In-Zn-O in the amorphous phase (In:Zn at. ratio 2:1), In atom (bonded to 6 O; 3.80 Å from the defect) at interstitial H (charge -1; as H on metal; nearest metals Zn at 1.6 Å, Zn at 1.7 Å, In at 2.9 Å, In at 3.3 Å and Zn at 3.6 Å)
functional: r2SCAN
remark: such values missed their lab check, which had only other elements; a learned potential made the glass; usually not the lowest form at this charge; includes a lasting rearrangement of the glass
quadrupole coupling C_Q of ¹¹⁵In: 223 MHz
field-gradient asymmetry η: 0.85